Lu5Ge3C (P63/mcm) was studied in DFT-r2SCAN, where its absorptive part of the interband relative permittivity at 3 eV equals 12 and its absorptive part of the interband relative permittivity at 5 eV equals 7.9. monoclinic chromium rhenium oxide CrReO4 (No. 12) was studied in r²SCAN+U, where its absorptive part of the interband relative permittivity at 0.5 eV equals 5.1, its absorptive part of the interband relative permittivity at 0.75 eV equals 5.9, its absorptive part of the interband relative permittivity at 1 eV equals 5.2, its absorptive part of the interband relative permittivity at 1.25 eV equals 4.7, its absorptive part of the interband relative permittivity at 1.5 eV equals 5.3 and its absorptive part of the interband relative permittivity at 2 eV equals 7.7. Within DFT-r2SCAN, tetragonal lanthanum nickel gallium silicide LaNi2GaSi (No. 129) is found to have an absorptive part of the interband relative permittivity at 0.5 eV of 87, an absorptive part of the interband relative permittivity at 0.75 eV of 39, an absorptive part of the interband relative permittivity at 1 eV of 20, an absorptive part of the interband relative permittivity at 1.25 eV of 17, an absorptive part of the interband relative permittivity at 1.5 eV of 16 and an absorptive part of the interband relative permittivity at 2 eV of 14. Within DFT-r2SCAN, tetragonal Sc3Ir2Ga intermetallic (No. 123) is found to have an absorptive part of the interband relative permittivity at 0.5 eV of 49, an absorptive part of the interband relative permittivity at 0.75 eV of 48, an absorptive part of the interband relative permittivity at 1 eV of 36, an absorptive part of the interband relative permittivity at 1.25 eV of 32, an absorptive part of the interband relative permittivity at 1.5 eV of 35 and an absorptive part of the interband relative permittivity at 2 eV of 18. tetragonal Hf3Pt12Zn intermetallic (No. 123) was studied in DFT-r2SCAN, where its absorptive part of the interband relative permittivity at 3 eV equals 26 and its absorptive part of the interband relative permittivity at 5 eV equals 9.9. trigonal ordered Hf0.75Ti0.25Sb0.5P0.5 (No. 156) was studied in DFT-r2SCAN, where its absorptive part of the interband relative permittivity at 0.5 eV equals 57, its absorptive part of the interband relative permittivity at 0.75 eV equals 43, its absorptive part of the interband relative permittivity at 1 eV equals 34, its absorptive part of the interband relative permittivity at 1.25 eV equals 27, its absorptive part of the interband relative permittivity at 1.5 eV equals 22 and its absorptive part of the interband relative permittivity at 2 eV equals 15. tetragonal Sc5Pd4Au intermetallic (No. 123) was studied in DFT-r2SCAN, where its absorptive part of the interband relative permittivity at 0.5 eV equals 19, its absorptive part of the interband relative permittivity at 0.75 eV equals 11, its absorptive part of the interband relative permittivity at 1 eV equals 16, its absorptive part of the interband relative permittivity at 1.25 eV equals 8.3, its absorptive part of the interband relative permittivity at 1.5 eV equals 6.2 and its absorptive part of the interband relative permittivity at 2 eV equals 4.4. Within DFT-r2SCAN, monoclinic calcium scandium sulfide Ca2Sc3S6 (No. 12) is found to have an absorptive part of the interband relative permittivity at 3 eV of 0.65 and an absorptive part of the interband relative permittivity at 5 eV of 6.5. B2 OsAl was studied in DFT-r2SCAN, where its absorptive part of the interband relative permittivity at 3 eV equals 5.4 and its absorptive part of the interband relative permittivity at 5 eV equals 11. Within DFT-r2SCAN, tetragonal calcium tin germanide CaSn2Ge (No. 123) is found to have an absorptive part of the interband relative permittivity at 0.5 eV of 180, an absorptive part of the interband relative permittivity at 0.75 eV of 123, an absorptive part of the interband relative permittivity at 1 eV of 87, an absorptive part of the interband relative permittivity at 1.25 eV of 51, an absorptive part of the interband relative permittivity at 1.5 eV of 35 and an absorptive part of the interband relative permittivity at 2 eV of 21. monoclinic scandium phosphide Sc6P5 (No. 12) was studied in DFT-r2SCAN, where its absorptive part of the interband relative permittivity at 0.5 eV equals 23, its absorptive part of the interband relative permittivity at 0.75 eV equals 16, its absorptive part of the interband relative permittivity at 1 eV equals 11, its absorptive part of the interband relative permittivity at 1.25 eV equals 6.7, its absorptive part of the interband relative permittivity at 1.5 eV equals 6.5 and its absorptive part of the interband relative permittivity at 2 eV equals 14. Within r²SCAN+rVV10, La3SbN (P63/mmc) is found to have an absorptive part of the interband relative permittivity at 0.5 eV of 50, an absorptive part of the interband relative permittivity at 0.75 eV of 38, an absorptive part of the interband relative permittivity at 1 eV of 25, an absorptive part of the interband relative permittivity at 1.25 eV of 16, an absorptive part of the interband relative permittivity at 1.5 eV of 9.7 and an absorptive part of the interband relative permittivity at 2 eV of 6.5. Within DFT-r2SCAN, tetragonal lanthanum rhodium palladium germanide La2Rh3PdGe4 (No. 115) is found to have an absorptive part of the interband relative permittivity at 0.5 eV of 71, an absorptive part of the interband relative permittivity at 0.75 eV of 56, an absorptive part of the interband relative permittivity at 1 eV of 38, an absorptive part of the interband relative permittivity at 1.25 eV of 26, an absorptive part of the interband relative permittivity at 1.5 eV of 14 and an absorptive part of the interband relative permittivity at 2 eV of 9.9. Within DFT-r2SCAN, tetragonal Ho5In3 intermetallic (No. 140) is found to have an absorptive part of the interband relative permittivity at 3 eV of 11 and an absorptive part of the interband relative permittivity at 5 eV of 6.7. Within DFT-r2SCAN, Sc3RuIn3Si2 (P-62m) is found to have an absorptive part of the interband relative permittivity at 3 eV of 22 and an absorptive part of the interband relative permittivity at 5 eV of 9.6. orthorhombic BaAg2TeSe4 (No. 23) was studied in r²SCAN+rVV10, where its absorptive part of the interband relative permittivity at 0.5 eV equals 3.1, its absorptive part of the interband relative permittivity at 0.75 eV equals 4.3, its absorptive part of the interband relative permittivity at 1 eV equals 4.7, its absorptive part of the interband relative permittivity at 1.25 eV equals 9.4, its absorptive part of the interband relative permittivity at 1.5 eV equals 13 and its absorptive part of the interband relative permittivity at 2 eV equals 10. monoclinic lanthanum palladium germanide La3Pd3Ge8 (No. 12) was studied in DFT-r2SCAN, where its absorptive part of the interband relative permittivity at 0.5 eV equals 82, its absorptive part of the interband relative permittivity at 0.75 eV equals 46, its absorptive part of the interband relative permittivity at 1 eV equals 35, its absorptive part of the interband relative permittivity at 1.25 eV equals 26, its absorptive part of the interband relative permittivity at 1.5 eV equals 23 and its absorptive part of the interband relative permittivity at 2 eV equals 22. orthorhombic SrNiZn2 intermetallic (No. 63) was studied in DFT-r2SCAN, where its absorptive part of the interband relative permittivity at 0.5 eV equals 65, its absorptive part of the interband relative permittivity at 0.75 eV equals 33, its absorptive part of the interband relative permittivity at 1 eV equals 32, its absorptive part of the interband relative permittivity at 1.25 eV equals 20, its absorptive part of the interband relative permittivity at 1.5 eV equals 16 and its absorptive part of the interband relative permittivity at 2 eV equals 12. orthorhombic LiIr5Be6 intermetallic (No. 71) was studied in DFT-r2SCAN, where its absorptive part of the interband relative permittivity at 0.5 eV equals 69, its absorptive part of the interband relative permittivity at 0.75 eV equals 39, its absorptive part of the interband relative permittivity at 1 eV equals 30, its absorptive part of the interband relative permittivity at 1.25 eV equals 21, its absorptive part of the interband relative permittivity at 1.5 eV equals 17 and its absorptive part of the interband relative permittivity at 2 eV equals 15. orthorhombic Sc2ZrZn5 intermetallic (No. 38) was studied in DFT-r2SCAN, where its absorptive part of the interband relative permittivity at 0.5 eV equals 50, its absorptive part of the interband relative permittivity at 0.75 eV equals 41, its absorptive part of the interband relative permittivity at 1 eV equals 39, its absorptive part of the interband relative permittivity at 1.25 eV equals 31, its absorptive part of the interband relative permittivity at 1.5 eV equals 25 and its absorptive part of the interband relative permittivity at 2 eV equals 17. hexagonal ordered Sc2Ga0.5Al0.5N (No. 187) was studied in DFT-r2SCAN, where its absorptive part of the interband relative permittivity at 3 eV equals 7.8 and its absorptive part of the interband relative permittivity at 5 eV equals 7.7. rhombohedral scandium nitride Sc8N5 (No. 166) was studied in DFT-r2SCAN, where its absorptive part of the interband relative permittivity at 0.5 eV equals 15, its absorptive part of the interband relative permittivity at 0.75 eV equals 20, its absorptive part of the interband relative permittivity at 1 eV equals 21, its absorptive part of the interband relative permittivity at 1.25 eV equals 19, its absorptive part of the interband relative permittivity at 1.5 eV equals 15 and its absorptive part of the interband relative permittivity at 2 eV equals 6.2. Within DFT-r2SCAN, monoclinic Ru2Rh intermetallic (No. 8) is found to have an absorptive part of the interband relative permittivity at 3 eV of 31 and an absorptive part of the interband relative permittivity at 5 eV of 7.1. Ba2Pd3As3 (Immm) was studied in DFT-r2SCAN, where its absorptive part of the interband relative permittivity at 0.5 eV equals 31, its absorptive part of the interband relative permittivity at 0.75 eV equals 21, its absorptive part of the interband relative permittivity at 1 eV equals 12, its absorptive part of the interband relative permittivity at 1.25 eV equals 13, its absorptive part of the interband relative permittivity at 1.5 eV equals 13 and its absorptive part of the interband relative permittivity at 2 eV equals 10. Within DFT-r2SCAN, Mg3Ir4Sn (Pmmm) is found to have an absorptive part of the interband relative permittivity at 0.5 eV of 45, an absorptive part of the interband relative permittivity at 0.75 eV of 16, an absorptive part of the interband relative permittivity at 1 eV of 9.8, an absorptive part of the interband relative permittivity at 1.25 eV of 9.5, an absorptive part of the interband relative permittivity at 1.5 eV of 12 and an absorptive part of the interband relative permittivity at 2 eV of 16. Ti6Bi2N (P-3m1) was studied in DFT-r2SCAN, where its absorptive part of the interband relative permittivity at 0.5 eV equals 76, its absorptive part of the interband relative permittivity at 0.75 eV equals 50, its absorptive part of the interband relative permittivity at 1 eV equals 37, its absorptive part of the interband relative permittivity at 1.25 eV equals 32, its absorptive part of the interband relative permittivity at 1.5 eV equals 28 and its absorptive part of the interband relative permittivity at 2 eV equals 18. orthorhombic vanadium molybdenum boride V3Mo3B4 (No. 38) was studied in DFT-r2SCAN, where its absorptive part of the interband relative permittivity at 0.5 eV equals 64, its absorptive part of the interband relative permittivity at 0.75 eV equals 49, its absorptive part of the interband relative permittivity at 1 eV equals 44, its absorptive part of the interband relative permittivity at 1.25 eV equals 41, its absorptive part of the interband relative permittivity at 1.5 eV equals 31 and its absorptive part of the interband relative permittivity at 2 eV equals 28. rhombohedral calcium platinum germanide Ca3Pt8Ge (No. 160) was studied in DFT-r2SCAN, where its absorptive part of the interband relative permittivity at 0.5 eV equals 75, its absorptive part of the interband relative permittivity at 0.75 eV equals 44, its absorptive part of the interband relative permittivity at 1 eV equals 30, its absorptive part of the interband relative permittivity at 1.25 eV equals 23, its absorptive part of the interband relative permittivity at 1.5 eV equals 21 and its absorptive part of the interband relative permittivity at 2 eV equals 24. La2AgZn5 (Cmcm) was studied in DFT-r2SCAN, where its absorptive part of the interband relative permittivity at 0.5 eV equals 90, its absorptive part of the interband relative permittivity at 0.75 eV equals 70, its absorptive part of the interband relative permittivity at 1 eV equals 47, its absorptive part of the interband relative permittivity at 1.25 eV equals 35, its absorptive part of the interband relative permittivity at 1.5 eV equals 24 and its absorptive part of the interband relative permittivity at 2 eV equals 17. Within DFT-r2SCAN, monoclinic silver bismuth sulfide Ag3Bi4S8 (No. 12) is found to have an absorptive part of the interband relative permittivity at 3 eV of 16 and an absorptive part of the interband relative permittivity at 5 eV of 8.7. Within DFT-r2SCAN, orthorhombic Sr3PtAu intermetallic (No. 65) is found to have an absorptive part of the interband relative permittivity at 0.5 eV of 50, an absorptive part of the interband relative permittivity at 0.75 eV of 32, an absorptive part of the interband relative permittivity at 1 eV of 26, an absorptive part of the interband relative permittivity at 1.25 eV of 20, an absorptive part of the interband relative permittivity at 1.5 eV of 16 and an absorptive part of the interband relative permittivity at 2 eV of 9.7. Within DFT-r2SCAN, tetragonal ordered BaAg2In1.5Ga0.5 (No. 115) is found to have an absorptive part of the interband relative permittivity at 0.5 eV of 58, an absorptive part of the interband relative permittivity at 0.75 eV of 41, an absorptive part of the interband relative permittivity at 1 eV of 32, an absorptive part of the interband relative permittivity at 1.25 eV of 32, an absorptive part of the interband relative permittivity at 1.5 eV of 23 and an absorptive part of the interband relative permittivity at 2 eV of 12.